Relaxed structures from a DFT study of S on P's site at the P core of the 30° Shockley partial in InP (F-43m)

They can include metastable forms and reference structures, such as a clean host or a free molecule. Learned potentials proposed many of the starting structures, and made any amorphous part.

The host after the guest has left (288 In and 288 P atoms), relaxed in r2SCAN:
576
Lattice="22.3452 -20.4671 0.9988 21.172 20.4671 -0.9253 0 0 16.707" pbc="T T T"
P 13.011 9.781 -0.407
In 15.437 10.619 -0.279
In 29.923 10.689 -0.331
P 15.47 13.188 -0.256
P 17.892 6.379 -0.23
P 25.152 6.384 -0.188
In 20.307 7.225 -0.19
In 27.55 7.251 -0.249
P 20.292 9.783 -0.208
P 27.528 9.801 -0.248
In 22.705 10.639 -0.199
P 22.722 13.196 -0.161
In 17.897 14.033 -0.174
In 25.136 14.062 -0.192
In 25.211 3.831 -0.129
P 17.965 16.595 -0.08
P 25.186 16.616 -0.107
In 20.397 17.461 -0.055
In 15.667 0.422 0.025
In 22.954 0.418 0.03
P 13.264 -0.427 0.087
In 28.003 -2.998 0.242
In 13.452 -2.97 0.274
P 30.529 -7.24 0.392
P 32.969 -3.76 0.373
In 32.948 -6.357 0.485
In 11.118 -6.323 0.492
P 11.049 -3.767 0.503
P 8.738 -7.24 0.633
In 6.433 -2.986 0.75
In 35.419 -3.026 0.807
P 6.657 -0.431 0.902
In 4.258 0.43 0.985
P 42.926 -0.446 1.117
P 35.719 -0.459 1.182
In 40.549 0.431 1.174
P 4.433 2.989 1.243
In 6.882 3.82 1.313
P 6.929 6.387 1.419
In 35.994 3.937 1.47
P 35.984 6.466 1.539
In 33.555 0.677 1.581
In 9.369 7.19 1.608
P 11.852 2.904 1.712
P 33.572 3.158 1.694
In 31.149 7.305 1.715
P 31.137 9.842 1.739
In 11.798 10.649 1.663
In 14.266 3.788 1.843
P 14.238 6.361 1.762
P 28.765 6.409 1.838
In 16.658 7.211 1.848
P 16.655 9.777 1.82
In 26.316 10.647 1.847
P 19.183 2.974 1.949
In 28.796 3.862 1.879
P 21.527 6.378 1.904
In 23.932 7.233 1.897
P 23.91 9.786 1.887
In 19.076 10.626 1.878
P 19.102 13.187 1.914
P 26.319 13.196 1.89
In 21.521 14.046 1.934
P 26.423 2.971 1.967
In 21.588 3.822 1.97
P 21.585 16.604 2.024
In 24.007 17.478 2
P 16.93 -0.429 2.111
P 24.197 -0.442 2.119
P 31.393 -0.435 2.094
In 19.324 0.421 2.095
In 26.587 0.421 2.1
In 21.953 -16.618 2.247
In 12.023 0.363 2.198
P 19.533 -17.479 2.287
P 22.013 -14.059 2.332
In 24.435 -13.21 2.343
P 19.591 -7.232 2.347
In 22.001 -6.39 2.335
P 21.938 -3.836 2.257
In 17.069 -2.979 2.27
In 24.346 -2.996 2.273
In 17.226 -13.171 2.383
P 17.211 -10.626 2.415
P 24.453 -10.649 2.371
In 19.622 -9.784 2.369
In 26.877 -9.814 2.419
P 26.868 -7.247 2.387
In 14.742 -6.379 2.422
P 14.675 -3.833 2.358
P 29.255 -3.833 2.366
In 31.682 -2.998 2.423
In 12.368 -9.764 2.533
In 29.289 -6.407 2.463
P 31.73 -10.693 2.56
P 12.336 -7.219 2.553
P 34.164 -7.233 2.603
In 7.55 -6.402 2.745
In 9.943 -2.931 2.703
In 36.599 -6.423 2.822
P 7.566 -3.866 2.832
P 36.649 -3.848 2.908
In 39.101 -3.017 3.006
In 7.839 0.415 3.05
P 3.018 -0.428 3.067
In 0.625 0.43 3.134
P 39.292 -0.453 3.229
In 36.941 0.477 3.3
P 8.08 2.967 3.419
P 10.081 -0.548 3.502
P 37.108 3.016 3.552
In 34.782 7.293 3.643
In 10.551 3.705 3.739
P 10.578 6.303 3.723
In 32.326 3.955 3.802
P 32.365 6.479 3.794
In 12.993 7.19 3.83
P 13.008 9.774 3.772
In 29.923 10.666 3.841
P 17.891 6.375 3.948
In 27.544 7.25 3.928
P 27.524 9.796 3.927
In 15.431 10.622 3.898
P 15.46 13.195 3.922
P 15.538 2.954 3.957
P 29.993 3.006 3.984
In 17.945 3.817 4.021
In 25.204 3.83 4.045
P 25.148 6.381 3.985
In 20.305 7.221 3.987
P 20.289 9.779 3.969
In 22.702 10.634 3.979
P 22.716 13.19 4.017
In 17.889 14.035 4
In 25.127 14.055 3.989
P 22.813 2.968 4.065
P 17.949 16.599 4.094
P 25.172 16.609 4.079
In 20.381 17.464 4.117
P 27.79 -0.454 4.213
P 20.575 -0.436 4.181
In 15.755 0.403 4.225
In 22.964 0.416 4.183
In 30.142 0.471 4.157
P 23.139 -17.478 4.33
In 25.571 -16.626 4.336
In 20.709 -2.987 4.332
P 13.385 -0.449 4.297
In 18.359 -16.604 4.385
P 25.635 -14.064 4.431
In 20.815 -13.2 4.425
P 23.218 -7.241 4.431
In 18.372 -6.388 4.433
P 18.311 -3.838 4.35
P 25.579 -3.846 4.38
In 27.995 -3.009 4.43
P 18.398 -14.051 4.464
In 28.066 -13.228 4.503
P 28.09 -10.658 4.521
P 20.822 -10.644 4.455
In 16 -9.787 4.51
In 23.239 -9.8 4.456
P 15.97 -7.243 4.492
In 25.636 -6.407 4.464
In 13.493 -2.989 4.474
P 13.593 -10.639 4.591
In 30.519 -9.823 4.631
P 30.526 -7.241 4.575
P 32.97 -3.772 4.574
In 11.162 -6.431 4.698
In 32.948 -6.37 4.671
P 11.13 -3.905 4.747
P 8.749 -7.265 4.812
In 6.41 -2.978 4.942
In 35.418 -3.014 4.997
P 6.556 -0.423 5.122
In 4.182 0.434 5.2
P 42.883 -0.439 5.265
In 40.496 0.432 5.336
P 35.685 -0.443 5.364
P 4.415 2.99 5.434
In 6.866 3.817 5.503
P 6.923 6.383 5.605
In 35.983 3.931 5.671
P 35.977 6.461 5.725
In 9.364 7.183 5.785
In 11.795 10.645 5.841
In 33.529 0.678 5.884
P 11.825 2.856 5.887
P 33.557 3.161 5.891
P 14.226 6.333 5.937
In 31.139 7.295 5.898
P 31.137 9.827 5.912
In 14.255 3.753 6.013
P 28.755 6.403 6.012
In 16.647 7.198 6.022
P 16.648 9.766 5.992
In 26.312 10.632 6.025
P 19.199 2.973 6.12
P 26.407 2.967 6.14
In 21.6 3.823 6.147
In 28.777 3.86 6.076
P 21.53 6.377 6.08
In 23.936 7.227 6.076
P 23.907 9.778 6.064
In 19.068 10.617 6.053
P 19.093 13.179 6.086
P 26.307 13.179 6.066
In 21.51 14.039 6.109
P 21.562 16.598 6.195
In 23.978 17.473 6.176
P 17.032 -0.445 6.285
P 24.164 -0.45 6.29
P 31.359 -0.45 6.28
In 19.401 0.424 6.274
In 26.544 0.416 6.275
In 21.938 -16.617 6.424
P 21.93 -3.84 6.433
In 17.118 -2.994 6.446
In 24.337 -3.001 6.45
In 12.03 0.313 6.361
P 19.516 -17.48 6.466
P 22.004 -14.059 6.509
In 24.427 -13.211 6.519
P 24.446 -10.65 6.549
In 19.616 -9.787 6.546
P 19.585 -7.236 6.525
In 21.995 -6.394 6.512
P 14.74 -3.875 6.524
In 17.219 -13.176 6.565
P 17.205 -10.631 6.594
In 26.871 -9.817 6.603
P 26.861 -7.25 6.568
In 14.774 -6.417 6.598
In 29.283 -6.41 6.647
P 29.244 -3.838 6.552
In 31.673 -3.008 6.624
P 31.727 -10.7 6.738
In 12.393 -9.855 6.71
P 12.397 -7.33 6.724
P 34.162 -7.238 6.786
In 7.54 -6.438 6.914
In 9.953 -3.121 6.894
In 36.592 -6.411 7.003
P 7.536 -3.901 7.011
P 36.634 -3.836 7.1
In 39.085 -3.009 7.183
P 2.937 -0.434 7.25
In 0.563 0.435 7.297
In 7.652 0.405 7.286
P 39.261 -0.446 7.404
In 36.894 0.466 7.537
P 8.083 2.937 7.599
P 9.923 -0.656 7.727
P 37.091 3.013 7.749
In 34.776 7.272 7.847
In 10.566 3.693 7.925
P 10.575 6.29 7.897
P 13.005 9.769 7.947
In 32.318 3.952 8.013
P 32.352 6.479 7.972
In 12.992 7.186 8.002
In 29.918 10.649 8.016
P 15.555 2.958 8.126
P 17.895 6.377 8.12
In 27.546 7.236 8.115
P 20.287 9.779 8.145
P 27.521 9.782 8.105
In 15.429 10.617 8.07
P 15.46 13.188 8.091
P 22.819 2.966 8.247
P 29.979 2.999 8.156
In 17.962 3.82 8.19
In 25.213 3.824 8.235
P 25.149 6.376 8.165
In 20.309 7.222 8.162
In 22.7 10.63 8.155
P 22.706 13.185 8.192
In 17.887 14.031 8.174
In 25.117 14.044 8.164
P 25.143 16.594 8.25
In 15.829 0.414 8.35
In 30.092 0.459 8.328
P 17.946 16.592 8.261
In 20.372 17.462 8.292
P 13.488 -0.491 8.367
P 27.736 -0.456 8.375
P 20.589 -0.437 8.386
In 22.975 0.415 8.381
P 23.122 -17.476 8.507
In 25.554 -16.617 8.519
P 18.324 -3.842 8.545
In 20.72 -2.989 8.518
In 18.335 -16.606 8.567
P 18.39 -14.052 8.646
P 25.627 -14.058 8.61
In 20.805 -13.201 8.604
P 20.814 -10.644 8.635
In 23.231 -9.802 8.634
P 23.209 -7.244 8.61
In 18.38 -6.393 8.62
In 25.626 -6.41 8.643
P 25.565 -3.85 8.558
In 13.549 -3.032 8.618
In 27.977 -3.003 8.612
In 28.063 -13.238 8.692
P 28.089 -10.667 8.702
In 16.001 -9.797 8.698
P 15.98 -7.252 8.687
P 13.599 -10.661 8.798
In 30.517 -9.826 8.808
P 30.526 -7.245 8.753
In 11.19 -6.565 8.833
P 11.234 -4.062 8.847
P 32.978 -3.769 8.757
In 32.947 -6.36 8.85
P 8.747 -7.284 8.982
In 6.372 -2.992 9.116
In 35.42 -2.938 9.191
P 6.421 -0.444 9.333
P 42.877 -0.444 9.442
In 4.083 0.449 9.377
In 40.503 0.43 9.493
P 35.591 -0.389 9.574
P 4.407 2.993 9.609
In 6.879 3.782 9.694
P 6.926 6.355 9.788
In 35.926 3.902 9.872
P 35.974 6.443 9.923
P 9.986 -0.661 9.985
In 9.364 7.176 9.962
In 11.794 10.646 10.017
P 11.896 2.899 10.057
P 33.521 3.13 10.055
P 14.246 6.368 10.11
In 31.138 7.303 10.076
P 31.137 9.835 10.092
In 14.301 3.803 10.184
P 28.762 6.389 10.196
In 16.665 7.216 10.197
P 16.655 9.779 10.167
P 23.912 9.782 10.24
In 19.074 10.625 10.23
In 26.318 10.64 10.201
P 26.319 13.189 10.237
P 19.196 2.976 10.299
P 26.424 2.966 10.329
In 21.6 3.823 10.325
In 28.81 3.838 10.278
P 21.532 6.378 10.257
In 23.939 7.229 10.254
P 19.091 13.185 10.264
In 21.508 14.041 10.286
P 31.26 -0.463 10.387
In 12.274 0.37 10.418
P 21.554 16.597 10.372
In 23.968 17.469 10.353
P 16.999 -0.435 10.475
P 24.172 -0.447 10.49
In 19.379 0.425 10.463
In 26.557 0.415 10.471
P 19.51 -17.482 10.638
In 21.926 -16.614 10.601
P 21.929 -3.84 10.623
In 17.119 -2.985 10.629
In 24.336 -3 10.634
P 21.999 -14.058 10.685
In 24.421 -13.21 10.699
P 24.441 -10.65 10.726
In 19.614 -9.789 10.73
P 26.853 -7.257 10.743
P 19.585 -7.237 10.715
In 21.994 -6.394 10.696
P 14.739 -3.862 10.717
P 29.226 -3.853 10.724
In 33.5 0.664 10.686
In 17.208 -13.181 10.751
P 17.204 -10.634 10.784
In 26.867 -9.821 10.779
In 14.77 -6.408 10.78
In 29.273 -6.417 10.821
In 31.639 -2.974 10.771
P 31.727 -10.705 10.913
In 12.393 -9.844 10.908
P 12.392 -7.317 10.929
In 9.997 -3.11 10.854
P 34.164 -7.237 10.961
In 7.552 -6.414 11.085
In 36.597 -6.415 11.17
P 7.573 -3.872 11.162
P 36.657 -3.847 11.255
In 7.886 0.338 11.343
In 39.107 -3.017 11.361
P 2.893 -0.44 11.436
In 0.531 0.439 11.486
P 39.35 -0.464 11.58
In 36.971 0.379 11.657
P 8.155 2.89 11.765
P 37.097 2.956 11.911
In 34.776 7.303 12.026
In 10.611 3.7 12.101
P 10.588 6.297 12.069
P 13.01 9.777 12.123
In 32.379 4.002 12.176
P 32.352 6.524 12.16
In 13.001 7.197 12.18
In 15.434 10.622 12.247
In 29.925 10.671 12.192
P 15.551 2.972 12.307
P 30.044 2.971 12.342
P 17.898 6.381 12.298
P 25.154 6.379 12.344
In 20.312 7.225 12.34
In 27.552 7.246 12.287
P 20.292 9.783 12.321
P 27.527 9.794 12.281
In 22.705 10.636 12.331
P 15.463 13.191 12.267
In 25.127 14.055 12.335
P 22.817 2.969 12.428
In 17.96 3.823 12.37
In 25.212 3.825 12.41
P 22.715 13.192 12.366
In 17.89 14.033 12.357
P 25.169 16.606 12.412
In 15.752 0.421 12.529
In 30.128 0.397 12.52
P 17.954 16.594 12.45
In 20.381 17.463 12.479
P 27.749 -0.456 12.581
P 13.378 -0.446 12.58
P 20.568 -0.432 12.577
In 22.962 0.417 12.568
P 23.119 -17.474 12.68
In 18.32 -16.621 12.739
In 25.553 -16.615 12.696
P 25.566 -3.852 12.739
P 18.311 -3.83 12.736
In 20.71 -2.984 12.703
P 18.394 -14.063 12.822
P 25.627 -14.056 12.786
In 20.805 -13.206 12.783
P 20.817 -10.649 12.814
In 23.232 -9.803 12.813
P 23.212 -7.245 12.79
In 18.373 -6.382 12.803
In 25.628 -6.41 12.82
In 13.503 -2.995 12.778
In 27.978 -3.004 12.786
In 28.066 -13.238 12.865
P 28.093 -10.666 12.874
In 16 -9.777 12.88
P 15.97 -7.231 12.877
P 30.532 -7.24 12.923
P 32.986 -3.743 12.908
P 13.597 -10.627 13
In 30.521 -9.821 12.982
In 11.164 -6.426 12.991
In 32.949 -6.338 13.017
P 11.14 -3.896 12.978
P 8.753 -7.259 13.155
In 6.404 -2.966 13.276
In 35.455 -2.991 13.352
P 6.523 -0.417 13.405
In 4.157 0.433 13.493
In 33.597 0.659 13.494
P 42.897 -0.445 13.656
In 40.519 0.426 13.701
P 35.835 -0.48 13.79
P 4.427 2.985 13.769
In 6.902 3.763 13.844
P 6.935 6.345 13.948
In 35.962 3.915 14.008
P 35.989 6.453 14.087
In 9.368 7.179 14.131
P 9.8 -0.578 14.194
P 11.887 2.916 14.248
P 33.579 3.107 14.227
In 11.795 10.649 14.191
P 14.247 6.373 14.288
In 31.141 7.325 14.261
P 16.659 9.784 14.346
P 31.134 9.86 14.278
In 14.289 3.805 14.367
In 28.816 3.847 14.402
P 21.53 6.377 14.436
P 28.766 6.401 14.37
In 16.666 7.22 14.375
In 23.936 7.23 14.429
P 23.911 9.784 14.417
In 19.079 10.628 14.408
In 26.317 10.643 14.377
P 19.103 13.189 14.442
P 26.315 13.191 14.412
P 19.186 2.976 14.481
P 26.431 2.972 14.503
In 21.592 3.821 14.503
In 21.522 14.047 14.463
In 24.006 17.478 14.525
P 31.497 -0.379 14.6
In 12.063 0.365 14.637
In 19.327 0.424 14.643
P 21.584 16.605 14.55
P 16.927 -0.422 14.663
P 24.176 -0.444 14.671
In 26.562 0.421 14.655
P 19.517 -17.483 14.811
In 21.934 -16.617 14.778
P 21.931 -3.836 14.801
In 17.078 -2.973 14.809
In 24.339 -2.996 14.811
P 22.007 -14.059 14.863
In 17.221 -13.173 14.919
In 24.428 -13.208 14.877
P 24.451 -10.647 14.902
In 19.62 -9.784 14.906
P 19.588 -7.232 14.889
P 26.87 -7.244 14.917
In 21.997 -6.391 14.872
P 14.683 -3.822 14.897
P 29.263 -3.827 14.891
In 31.676 -2.922 14.927
P 17.211 -10.626 14.957
In 26.875 -9.81 14.951
In 14.744 -6.37 14.959
In 29.292 -6.397 14.99
P 31.729 -10.703 15.086
In 12.369 -9.758 15.084
P 12.34 -7.212 15.109
P 34.163 -7.233 15.13
In 9.928 -2.936 15.055
In 7.546 -6.409 15.257
P 7.561 -3.877 15.332
In 36.602 -6.433 15.355
P 36.663 -3.868 15.444
In 39.105 -3.014 15.545
In 7.891 0.387 15.508
P 3.002 -0.43 15.608
In 0.614 0.431 15.67
P 39.348 -0.46 15.794
In 36.997 0.462 15.848
P 8.125 2.935 15.959
P 37.122 3.007 16.079
P 10.585 6.318 16.249
In 34.775 7.312 16.175
In 10.585 3.728 16.271
In 32.359 3.949 16.289
P 32.366 6.481 16.326
In 13.002 7.2 16.358
P 15.534 2.973 16.49
P 30.016 3.008 16.511
In 30.19 0.464 16.626
P 22.816 2.97 16.602
In 17.947 3.819 16.552
P 20.559 -0.433 16.737
P 27.82 -0.443 16.741
P 23.138 -17.476 16.854
In 18.359 -16.606 16.916
In 25.573 -16.626 16.861
P 18.298 -3.829 16.9
P 25.587 -3.841 16.911
In 20.7 -2.984 16.873
P 18.406 -14.052 16.995
P 25.637 -14.063 16.959
In 20.818 -13.199 16.958
In 28.072 -13.236 17.023
P 28.094 -10.664 17.045
P 20.827 -10.643 16.988
In 15.996 -9.772 17.047
In 23.242 -9.797 16.988
P 15.961 -7.225 17.039
P 23.223 -7.239 16.963
In 18.366 -6.38 16.972
In 25.64 -6.402 16.993
P 13.587 -10.614 17.148
In 30.521 -9.823 17.156
